First-principles data

According to r2SCAN, LaIr3 (R-3m) has a volume per atom of 18.5 Å³ per atom.
At the r2SCAN level, a random solid solution of ScxBi1−xVO4 (x = 0.75) (I4_1/amd, No. 141) shows a volume per atom of 12.4 Å³ per atom.